- tetragonal MnIr2Co (space group P4/mmm, #123), Cr incorporated on the Mn sublattice (Cr_Mn), 1/8 substitution: MACE-MPA-0 (machine-learned potential) substitution energy 0.07 eV
- rhombohedral ZrNb2N3 (space group R32, #155), neutral antisite Zr on the Nb sublattice (Zr_Nb) (site 2 of 2), 48-site supercell, all Δμ = 0 relative to the elemental phases: DFT-HSE06 (remark: doubtful: it includes the strain energy of another functional's geometry) energy of formation -1.10 eV
- cubic ZrNbMn2 (space group Fm-3m, #225): BEEF-vdW electronic density of states near the Fermi level (within about 0.4 eV) 0.884 states/eV per atom, spin polarisation of the electronic states near the Fermi level -24.12 %, highest spin moment of any atom 0.374 μB
- tetragonal Pb3S2Se (space group P4/mmm, #123), neutral Pb vacancy (V_Pb) (next to 6 S), 24-site supercell, all Δμ = 0 relative to the elemental phases: DFT-PBEsol (remark: doubtful) energy of formation 2.59 eV
- rhombohedral CaTiSb2 (space group R3m, #160), Lu incorporated on the Ca sublattice (Lu_Ca), 1/7 substitution: DFT-r2SCAN electronic density of states near the Fermi level (within about 0.4 eV) 0.510 states/eV per atom
- tetragonal Ir2Ni (0 0 1) surface (space group I4/mmm, #139), 10.8 Å thick film: DFT-PBEsol work function Φ 5.73 eV
- weissbergite (thallium antimony sulfide): DFT-HSE06 calculated bandgap energy 2.18 eV [experiment: band gap = 1.42 eV (thermal gap, conductivity vs temperature)]
- tetragonal ScNbGe (space group I4/mmm, #139): SCAN electronic density of states near the Fermi level (within about 0.4 eV) 0.820 states/eV per atom
- Pd2AgGa (space group P4/mmm): DFT-PBEsol elastic Debye temperature θD 293.9 K
- TlGaSe2 (space group I4/mcm), (100) surface, 8.0 Å film: GW (G0W0@PBE) calculated bandgap energy 2.02 eV [experiment: bulk TlGaSe2 (C2/c): band gap = 1.93 eV]
- trigonal BaBi2O6 (space group P-31m, #162): MACE-MPA-0 (machine-learned potential) shear modulus (VRH average) 24.66 GPa, Hill-averaged Young's modulus 65.24 GPa, C11 130.9 GPa, C12 73.57 GPa, C13 32.21 GPa, C33 67.26 GPa
- fct CoPt, Mo incorporated on the Pt sublattice (Mo_Pt), 1/16 substitution: DFT-PBEsol (remark: doubtful) substitution energy 0.17 eV